Simulation summary

Task: estimate the r²SCAN+U+rVV10 result for rhombohedral KTl₂VCl₆ (R3̄).
Answer: DOS effective mass md* of the conduction band 3.4 mₑ, NC (300 K) 1.6e+20 per cm³, energy of the next same-spin conduction band above the lowest conduction band 1.59 eV, ΔE from CBM to opposite-spin CBM 1.22 eV, hole effective mass 4.6 mₑ and DOS effective mass m*_DOS (holes) 7.9 mₑ

Task: estimate the r²SCAN + SOC result for monoclinic K₂(SH)(SeH) (Pm).
Answer: valence-band spin-splitting energy 0.00 meV, energy separation of the spin-split conduction bands 0.00 meV and SOC-induced spin-splitting parameter α (conduction band) 0.08 eV Å

Q: What does DFT (r2SCAN) give for orthorhombic Y₂Zn₂Ga (Cmmm)?
A: The CIELAB lightness is 73, the color coordinate a* is 1, the CIELAB b* is -3 and the colour coordinate C* (CIELAB) is 4.

Q: What does DFT (r2SCAN) give for hexagonal La₁₀Ge₃Sb₃ (P6̄2m)?
A: The closest La–Ge contact distance is 3.15 Å, the closest La–Sb contact distance is 3.20 Å and the nearest-neighbour La–La distance is 3.22 Å.

Task: estimate the DFT (r2SCAN) result for Ni2TiGa (P63/mmc).
Answer: imaginary part of the dielectric constant due to interband transitions at 0.5 eV 17, imaginary part of the dielectric constant due to interband transitions at 0.75 eV 20, imaginary part of the dielectric constant due to interband transitions at 1 eV 32, imaginary part of the dielectric constant due to interband transitions at 1.25 eV 17, imaginary part of the dielectric constant due to interband transitions at 1.5 eV 16 and imaginary part of the dielectric constant due to interband transitions at 2 eV 29

Q: What does DFT (r2SCAN) give for Y2Ag3MgSe6 (C2/m)?
A: The imaginary part of the dielectric constant due to interband transitions at 3 eV is 3.9 and the imaginary part of the dielectric constant due to interband transitions at 5 eV is 9.6.

Q: What does DFT (r2SCAN) give for orthorhombic TiNbZnIn (Pmmm)?
A: The volume is 17.3 Å³ per atom.

Task: estimate the r²SCAN+rVV10 result for monoclinic Sr₃Zn₂Bi₄ (C2/m).
Answer: Sr 4d PDOS at EF (states/eV/Sr atom) 0.25, Zn 3d PDOS at EF (states/eV/Zn atom) 0.009, Bi 6s PDOS at EF (states/eV/Bi atom) 0.032 and Bi 6p PDOS at EF (states/eV/Bi atom) 0.68

Task: estimate the DFT (r2SCAN) result for orthorhombic U₂Fe₃Si₅ (Ibam).
Answer: Si 3p PDOS per atom integrated over occupied states 2.7 and centre of gravity of the occupied Si 3p states with respect to the Fermi energy -3.90 eV

Task: estimate the r²SCAN+rVV10 shifted to the HSE06 gap result for BiSnSe (P3m1).
Answer: calculated absorption onset relative to the band gap 0.20 eV, lowest photon energy with direct absorption coefficient α_dir ≥ 10 μm⁻¹ 0.78 eV, absorption coefficient at 589 nm from direct transitions 91 per μm and ideal PCE at 0.5 μm absorber thickness (direct transitions only) 1.8 %

Task: estimate the r²SCAN + SOC result for triclinic Ba₄Bi₂O₉ (P1̄).
Answer: r²SCAN bandgap including SOC 1.39 eV

Task: estimate the DFT (r2SCAN) result for orthorhombic Ce₃WN₆ (Cmc2₁).
Answer: DOS effective mass md* of the conduction band 25 mₑ, NC (300 K) 3.1e+21 per cm³, gap to the next-higher conduction band 0.00 eV, hole effective mass 2.9 mₑ, DOS effective mass m*_DOS (holes) 4.7 mₑ and effective valence band density of states (300 K) 2.6e+20 per cm³

Q: What does r²SCAN+rVV10 shifted to the HSE06 gap give for FrRbAt2 (R-3m)?
A: The refractive index for 589 nm light polarised normal to the c axis is 1.84 and the index of refraction for c-polarized light (589 nm) is 1.85.

Task: estimate the DFT (r2SCAN) result for MnFe3Co4 (P4/mmm).
Answer: unscreened Drude plasma energy 5.50 eV, smallest eigenvalue of the unscreened plasma frequency tensor 5.43 eV, lowest-energy plasmon 8.92 eV, solar absorptance at zero transmittance 41 %, daylight transmission at 10 nm thickness 20 % and spectral width of the hyperbolic regime 0.00 eV

Q: What does DFT (r2SCAN) give for orthorhombic Ba₃Pd₉Sn₂ (Immm)?
A: The volume is 23.1 Å³ per atom.

Task: estimate the r²SCAN+rVV10 result for orthorhombic Sr₅CaAs₄ (Immm).
Answer: E_f -1.26 eV atom⁻¹

Q: What does r²SCAN+rVV10 give for tetragonal BaAuTe₂ (I4̄2d)?
A: The Ba 5d PDOS at EF (states/eV/Ba atom) is 0.087, the Au 5d PDOS at EF (states/eV/Au atom) is 0.15, the Te 5s PDOS at EF (states/eV/Te atom) is 0.011 and the Te 5p PDOS at EF (states/eV/Te atom) is 0.30.

Q: What does DFT (r2SCAN) give for hexagonal PuPdPH (P6̄m2)?
A: The total magnetic moment per atom is 0.03 Bohr magnetons per atom.

Q: What does DFT (r2SCAN) give for orthorhombic Y₃MnS₆ (Cmc2₁)?
A: The Y 4d PDOS per atom integrated over occupied states is 1.7, the Mn 3d PDOS per atom integrated over occupied states is 5.3, the manganese 3d band centre (filled states only, valence band top at zero) is -2.84 eV, the S 3p PDOS per atom integrated over occupied states is 4.8 and the sulfur 3p band centre (filled states only, valence band top at zero) is -2.30 eV.

Q: What does r²SCAN+rVV10 give for trigonal C₆H₁₅N₃OP₂ (P3̄)?
A: The DOS effective mass md* of the conduction band is 3.3 mₑ, the NC (300 K) is 1.5e+20 per cm³, the gap to the next-higher conduction band is 0.04 eV, the hole effective mass is 29 mₑ, the DOS effective mass m*_DOS (holes) is 20 mₑ and the effective valence band density of states (300 K) is 2.3e+21 per cm³.

Task: estimate the r²SCAN+rVV10 result for monoclinic CsRbCl₆ (P2/m).
Answer: nearest-neighbour Cl–Cl distance 2.29 Å, closest Cs–Cl contact distance 3.35 Å and closest Rb–Cl contact distance 3.35 Å

Q: What does DFT (r2SCAN) give for orthorhombic FePdAu (Cmcm)?
A: The principal component of the electric field gradient at the iron site is 3.79 ×10²¹ V/m², the iron electric field gradient (EFG) asymmetry parameter is 0.43, the principal component of the electric field gradient at the palladium site is 4.86 ×10²¹ V/m², the palladium electric field gradient (EFG) asymmetry parameter is 0.44, the Pd NQCC (absolute value) is 77.5 MHz and the frequency of the uppermost Pd NQR line is 22.5 MHz.

Task: estimate the r²SCAN+rVV10 shifted to the HSE06 gap result for triclinic C₁₄H₁₈Fe (P1̄).
Answer: static index of refraction (electronic only) 1.81, high-frequency dielectric constant 3.28, optical constant n at 589 nm 1.86, long-wavelength Δn 0.100, birefringence value (Δn) at λ = 589 nm 0.136 and lowest photon energy with direct absorption coefficient α_dir ≥ 1 μm⁻¹ 2.87 eV

Task: estimate the DFT (r2SCAN) result for Ti5RhPt2 (P-4m2).
Answer: Bader volume averaged over Ti sites 10.8 Å3, Bader volume averaged over Rh sites 20.1 Å3 and Bader volume averaged over Pt sites 24.7 Å3

Task: estimate the hybrid DFT (HSE06) result for cubic Cs₂RbCeCl₆ (Fm3̄m).
Answer: calculated Eg 4.52 eV

Task: estimate the DFT (r2SCAN) result for tetragonal Ir₄CuAl₅ (P4/mmm).
Answer: E_f -0.88 eV atom⁻¹

Task: estimate the r²SCAN+U result for monoclinic Ti₂Si₂O₇ (C2/m).
Answer: pressure coefficient of the band gap dE_g/dP -4.2 meV/GPa, calculated ∂Eg/∂(ln V) 0.76 eV, calculated derivative of the smallest direct gap with respect to ln V 0.94 eV, log-log slope of magnetic moment versus volume 0.20 and inverse volume compressibility 180 GPa

Task: estimate the DFT (r2SCAN) result for orthorhombic MgRuAs (Pnma).
Answer: Ru 4d PDOS at EF (states/eV/Ru atom) 0.84, As 4s PDOS at EF (states/eV/As atom) 0.038 and As 4p PDOS at EF (states/eV/As atom) 0.28

Q: What does DFT (r2SCAN) give for tetragonal SrPtGe (I4₁md)?
A: The ρ × λ (worst axis) is 60.7 ×10⁻¹⁶ Ω m².

Q: What does DFT (r2SCAN) give for Mg3Ni2Pd (P4/mmm)?
A: The imaginary part of the dielectric constant due to interband transitions at 3 eV is 11 and the imaginary part of the dielectric constant due to interband transitions at 5 eV is 3.6.

Q: What does DFT (r2SCAN) give for tetragonal Sr₁₀MgRu₄O₂₀ (I4/m)?
A: The single-crystal elastic constant C11 is 242 GPa, the single-crystal elastic constant C12 is 87.2 GPa, the single-crystal elastic constant C13 is 76.2 GPa, the single-crystal elastic constant C33 is 241 GPa, the single-crystal elastic constant C44 is 66.8 GPa and the single-crystal elastic constant C66 is 85.7 GPa.

Q: What does DFT (r2SCAN) give for tetragonal CaMgZn₂O₄ (I4̄2m)?
A: The K/G is 3.89, the longitudinal sound velocity vL is 5.82 km/s, the S-wave velocity VS is 2.55 km/s, the average sound velocity is 2.88 km/s, the Debye temperature TD is 365 K and the minimal lattice thermal conductivity (k_min) is 1.1 W m⁻¹ K⁻¹.